DFT results

(43-74) twin boundary of hexagonal close-packed Ru
functional: r2SCAN
remark: not checked against measurements; a lower structure may exist; may depend on the cell's size
work of separation into two free surfaces: 5.08 J/m^2

SiHF2 adsorbed on the TiSi2 (131) facet terminated by silicon and titanium (C54 structure, a axis shortest, c axis longest)
functional: r2SCAN+rVV10//rev-vdW-DF2
remark: the same calculation in rev-vdW-DF2 missed its lab check
E_form (ref. HF(g), SiH4(g), H2(g)): -4.28 eV

In-Zn-O in the amorphous phase (In:Zn at. ratio 1:3), Zn atom (bonded to 4 O; 2.56 Å from the defect) at interstitial H (charge +1; as a hydroxyl; nearest metals Zn at 2.5 Å, Zn at 2.5 Å, Zn at 2.6 Å, Zn at 2.6 Å and Zn at 2.6 Å)
functional: r2SCAN
remark: not checked against measurements; a learned potential made the glass; includes a lasting rearrangement of the glass; without the cell's charged background, about 0.2 eV higher per unit of positive charge; with the core hole its sign may differ
Zn 1s binding energy shift without final-state effects, relative to the Zn average in the defect-free film: -0.11 eV
Zn 1s BE shift (initial state only, same atom, defective minus pristine): 0.01 eV

pseudomorphic Pd/Pt(110)
functional: r2SCAN+rVV10
remark: this method missed its lab check on wetting; the program warned about an electronic state; the slab's magnetism may be an artefact
first-monolayer subsurface energy relative to the surface overlayer, per atom (negative if burial is favoured): 0.25 eV

adsorbed CH3Br on ε-TaN(10-11) (N termination)
functional: detailed balance with unit sticking on rev-vdW-DF2
remark: this method missed its lab check on binding energies
log10(kd/s⁻¹) for desorption at 200 °C: 2.3
log10(kd/s⁻¹) for desorption at 300 °C: 4.5
log10(kd/s⁻¹) for desorption at 400 °C: 6.0

Si(100)-(2×1), with one Br on each dimer atom, etch step (*Si)2SiBr2 + Br(g) → (*Si)SiBr3 + *Si• (Br• breaking the Si-Si back bond; once the site has reacted with 1 Br2), 1.18 nm² cell
functional: rev-vdW-DF2//r2SCAN+rVV10
remark: not checked against measurements; includes the strain of a crowded layer; one ligand starts as a bridge to another atom; other bonds change too; without the halogen atom's spin-orbit coupling
energy of reaction, separated reactants to product: -0.72 eV

low-density a-InGaZnO4 (ρ = 5.53 g/cm³), O atom (bonded to 2 Ga and 1 Zn; 3.95 Å from the defect) at interstitial H (charge +1; as a hydroxyl; nearest metals Zn at 2.5 Å, In at 2.6 Å, Zn at 2.6 Å, Ga at 2.7 Å and Zn at 2.9 Å)
functional: r2SCAN
remark: not checked against measurements; a learned potential made the glass; the structure isn't a minimum in HSE06; includes a lasting rearrangement of the glass; without the cell's charged background, about 0.2 eV higher per unit of positive charge; with the core hole its sign may differ
O 1s binding energy shift without final-state effects, relative to the O average in the defect-free film: 0.31 eV
O 1s BE shift (initial state only, same atom, defective minus pristine): 0.18 eV

Pca2_1 HfO2:La with 6.25% La on the cation sublattice and 1.56% compensating plus 3.12% uncompensated V_O on the O sublattice, stress-free, Hf30La2O61 SQS supercell, one configuration
functional: r2SCAN
remark: not checked against measurements
isotropic aggregate bulk modulus, (KV + KR)/2: 197 GPa
GH: 102 GPa

clean W(110) surface, reaction Mo(C6H6)2 → Mo(C6H6)* + C6H6* at a full inhibitor layer of acetylacetone (enol) (bound by Hacac → C5H7O2* + ½ H2; 2.7 per nm²), 10 Pa gas pressure, 1.48 nm² cell
functional: transition-state theory on optB88-vdW//r2SCAN+rVV10
remark: not checked against measurements; a structure isn't fully relaxed; from a constrained structure, not a true saddle; the inhibitors move aside, over an unknown barrier; with estimated vibrations
log10 of the surface reaction rate constant relative to the adsorbed state, k in s⁻¹, T = 250 °C: -46.0

SiH2N(C(CH3)(NCH(CH3)2))(CH(CH3)2)* → iPr-amd* + SiH2* on the Co/Si-terminated CoSi2(110) surface, iPr-amd: N,N'-diisopropylacetamidinate
functional: r2SCAN+rVV10//rev-vdW-DF2
remark: the same calculation in rev-vdW-DF2 missed its lab check; the barrier may be too low, as DFT didn't follow the whole path
barrier height from the adsorbed reactant to the transition state: 0.59 eV

4H-carborundum, substitutional boron impurity at the silicon site adjacent to a carbon-site vacancy, 4H polytype, charge +1, C3v symmetry, local vibrational mode: the only one, mostly of atoms other than the defect's B, 2-fold degenerate, in a phonon gap
functional: HSE06 at r2SCAN's lattice
remark: its lab check passed, but had no case like this
wave number within the harmonic approximation: 697 1/cm

gas-phase dissociative ionization e⁻ + RuCp(CO)2 → Ru(CO)2⁺ + Cp + 2 e⁻
functional: B2GP-PLYP-D3(BJ)//ωB97X-D3(BJ)
remark: not checked against measurements
thermodynamic threshold energy at 0 K: 11.98 eV

lutetium and niobium co-doped tetragonal-phase ZrO2 (P42/nmc), at 3.12% and 3.12% of cation sites, respectively, stress-free, Zr30LuNbO64 SQS supercell, one configuration
functional: PBEsol
remark: the same calculation in r2SCAN+rVV10 missed its lab check
relative energy (polar Pca2_1 phase = 0): 22.8 meV per formula unit

bilayer of H-MoSTe (S-Mo-Te from the bottom) on MoSe2 in AbA BcB stacking, site order bottom to top, uppercase = anion, coherently strained layers
functional: r2SCAN+rVV10
remark: not checked against measurements
interlayer separation measured between the facing planes of atoms: 3.093 Å
electrostatic potential offset between vacuum plateaus (top minus bottom): 1370.6 mV
in-plane rigid-layer mode frequency: 18.2 1/cm
layer-breathing mode (LBM) frequency for rigid layers: 29.9 1/cm
electron transfer from the bottom layer to the top layer: 5.33 ×10¹² cm⁻²

interstitial hydrogen in amorphous indium gallium zinc oxide (In:Ga:Zn = 1:1:2), mean over the 9 sites having 1 In and 1 Zn as neighbours
functional: HSE06
remark: a learned potential made the glass; not checked against measurements; in r2SCAN it would probably ionise first at some sites
smallest activation energy for an elementary H jump between metal cations, charge state -1: 0.80 eV

shorted metal-insulator-metal capacitor with TiN(001) electrodes and a wurtzite Al0.67Sc0.33N(0001) dielectric, single-domain film of 8 cation layers, zigzag-chain ordering of the minority cation, abrupt interfaces, rocksalt TiN coherently strained to the film
functional: r2SCAN+rVV10
remark: not checked against measurements; the electrode is strained by up to 5.6%
εzz at the film center (relative to bulk at the same in-plane lattice): -0.8 %

monoclinic (P21/c) Hf0.75Zr0.25O2 with La on 6.25% of the cation sites and compensating vacancies on 1.56% of the O sites, stress-free, one quasi-random Hf23Zr7La2O63 cell
functional: LDA
remark: not checked against measurements
mean optical dielectric constant: 5.05

vacuum-separated HfO2 (111) slab containing 5 cation layers and constructed from the monoclinic structure (space group P21/c), 1 × 3 O removed and 1 × 2 N added per 49 Å² of each surface
functional: one-shot HSE06 on r2SCAN+rVV10 orbitals and geometries
remark: not checked against measurements
surface energy σ (mean of both faces, relative to the crystal and free NH3 and H2O at 0 K): 2.99 J/m^2
energy above the monoclinic bulk (space group P21/c), with NH3 and H2O referenced to the free molecules at 0 K: 908.0 meV per cation
net energy cost per swap of 3 O in the bare film for 2 N, supplied by NH3 with loss of H2O (negative if downhill): 4.983 eV
ΔIP vs. bare film (bulk VBM reference, mean of both surfaces): -0.72 eV

tetragonal barium titanium oxide, carbon interstitial
functional: r2SCAN with HSE06 band edges
remark: the perfect host is probably unstable at 0 K; a lower state may be missing
ZPL for capture of a valence-band hole (initial charge state 0): 2.22 eV
reorganization energy for hole capture by the q = 0 defect: 0.95 eV
avg. phonon energy (h⁺ capture at q = 0): 77 meV
lower limit on the Huang–Rhys factor for hole capture by a center of charge 0: 12.4
classical nonradiative hole-trapping barrier (defect charge 0 before capture): 0.42 eV
emission FWHM at room temperature for hole capture in charge state 0: 0.67 eV

4-layer stack of H-MoTe2 in AbA BcB CaC AcA stacking, anion positions in capital letters, lowest atomic plane first
functional: optB86b-vdW
remark: not checked against measurements
interplanar spacing across the van der Waals gap between layers 1 and 2 from the bottom: 3.446 Å
interplanar spacing across the van der Waals gap between layers 2 and 3 from the bottom: 3.449 Å
interplanar spacing across the van der Waals gap between layers 3 and 4 from the bottom: 3.404 Å

Ru at the coincidence interface of Mo(110) with O-terminated α-quartz SiO2(0001), substituting for Mo 0.8 Å from the interface plane, one solute atom per 1.19 nm², matched at 17:6 surface cells, rotated by 4.7°, SiO2 strained by -0.9% and -4.3%
functional: r2SCAN
remark: not checked against measurements; an idealized interface, with no sites tried inside the SiO2; the partner has distorted
E_seg relative to a substitutional site in bulk Mo (negative if bound): -0.40 eV

BPSG with an atomic ratio B:P:Si = 3:2:14 (modeled as Si28B6P4O75), reaction P=O + H2O → P(OH)-OH of one molecule with one P=O bond, attack on P with 4 O ligands, at one double bond of length 1.46 Å selected for a low TS, its O attached to 1 P
functional: rev-vdW-DF2 on r2SCAN+rVV10 geometries
remark: not checked against measurements; the glass is a bond-switching model
reactant complex energy with respect to the isolated molecule and the empty glass: 0.00 eV

cubic indium monoarsenide (F-43m, no. 216), substitutional boron impurity at the indium site, uncharged defects, concentration 1×10^20 cm^-3
functional: PBEsol (partly with r2SCAN force constants) + T-matrix and Boltzmann transport
remark: the same calculation in r2SCAN missed its lab check; the host's gap nearly or wholly closes in this functional
loss of lattice thermal conductivity (LTC) at room temperature: 36 %
defect contribution to the thermal resistivity at room temperature: 28 m K/kW

gaseous GeCl(NH2)3⁻, doublet, anion of: triaminochlorogermane
functional: ωB97X-D3(BJ)
∠(N–Ge–N)_max: 115 deg

amorphous In-Ga-Zn oxide (In:Ga:Zn = 10:1:1), O atom (bonded to 4 In; 3.12 Å from the defect) at an O vacancy (charge +2; the missing O was bonded to 3 In and 1 Zn; nearest metals In at 2.5 Å, In at 2.5 Å, In at 2.6 Å, Zn at 2.7 Å and In at 3.3 Å)
functional: r2SCAN
remark: not checked against measurements; a learned potential made the glass; without the cell's charged background, about 0.2 eV higher per unit of positive charge; with the core hole its sign may differ
O 1s binding energy shift without final-state effects, relative to the O average in the defect-free film: 0.28 eV
O 1s BE shift (initial state only, same atom, defective minus pristine): 0.23 eV

MoO2F* → MoOF* + O* on Mo(110)
functional: harmonic transition-state theory on r2SCAN+rVV10//rev-vdW-DF2
remark: the same calculation in rev-vdW-DF2 missed its lab check on barriers
log₁₀ of the forward rate constant kf (s⁻¹) at 200 °C: 10.3
log₁₀ of the forward rate constant kf (s⁻¹) at 300 °C: 10.7
log₁₀ of the forward rate constant kf (s⁻¹) at 400 °C: 11.0
common logarithm of the rate constant of the back reaction in s⁻¹ per site, at 300 °C and unit coverages: 7.2

the reaction Al(CH3CH(CH2)CH3)3Cl* + TiCl3* → Al(CH3CH(CH2)CH3)2Cl* + Ti(CH3CH(CH2)CH3)Cl3* on Al-terminated γ-TiAl(110)
functional: harmonic transition-state theory on optB88-vdW//rev-vdW-DF2
remark: the same calculation in rev-vdW-DF2 missed its lab check on barriers
lg(kf/s⁻¹) at 200 °C, site-normalised, unit coverages: 5.4
lg(kf/s⁻¹) at 300 °C, site-normalised, unit coverages: 6.6
lg(kf/s⁻¹) at 400 °C, site-normalised, unit coverages: 7.5
common logarithm of the rate constant of the back reaction in s⁻¹ per site, at 300 °C and unit coverages: 3.6

pristine W(110) compared to a-SiO2 with a surface OH density of 4.1 per nm², initial uptake of tetrakis(dimethylamido)zirconium after the inhibitor aniline (100 Pa; a layer with a one-molecule gap in each cell wherever it stays), precursor pressure at the surface 10 Pa
functional: transition-state theory on optB88-vdW//r2SCAN+rVV10 (no better than guessing on published processes)
remark: r2SCAN+rVV10 missed its lab check on sticking probabilities; first steps on ideal surfaces, not a film's selectivity; one patch of a glass that a learned potential made; the slab has a lower form; this approach missed its lab check on selectivity; uptake on SiO2 may be too high; uptake on W(110) may be too high
log10 of the relative uptake rate on W(110) versus SiO2 at 150 °C: 0.0
log10 of the relative uptake rate on W(110) versus SiO2 at 250 °C: 0.0
log10 of the relative uptake rate on W(110) versus SiO2 at 350 °C: 0.0

carbon-doped ZrO2 in the polar Pca2_1 phase, C on 3.12% of cation sites, zero stress, single Zr31CO64 SQS, homogeneous polarization switching via Pbcm, O ions crossing the cation planes
functional: HSE06 on r2SCAN+rVV10 geometries
remark: not checked against measurements
switching barrier Eb: 222.9 meV per formula unit

gas-phase dissociative electron attachment e⁻ + SiH(NMe2) → Si(NMe2)⁻ + H
functional: r2SCAN-D4//ωB97X-D3(BJ)
remark: not checked against measurements; a ground state's spin is unsure
thermodynamic threshold energy at 0 K: 2.77 eV

wurtzite zinc monoxide (P6_3mc, no. 186), hydrogen interstitial adjacent to the hydrogen interstitial, charge 0, C3v symmetry, local vibrational mode: the highest of 3, mainly a stretch of H-H
functional: r2SCAN
wave number within the harmonic approximation: 4285 1/cm
harmonic frequency with both H atoms of the defect replaced by D: 3032 1/cm

a free-standing (001) film of 6 cation layers cut from brookite (Pbca) TiO2, indexed on a 9.2 × 5.4 × 5.1 Å cell, with 1 × (O replaced by 2 F) on each face per 50 Å² cell
functional: r2SCAN+rVV10
remark: not checked against measurements
d_1,2 (cation layers numbered from the surface, mean of both surfaces): 2.541 Å
d_2,3 (cation layers numbered from the surface, mean of both surfaces): 2.583 Å
d_3,4 (cation layers numbered from the surface, mean of both surfaces): 2.547 Å